Simulation summary

When Be₂SrN₂ in I4/mcm is calculated with r2SCAN, the incompressibility is 113 GPa. We ran r2SCAN on Pr2Pt4Al3 in Cmce and found that its incompressibility is 131 GPa.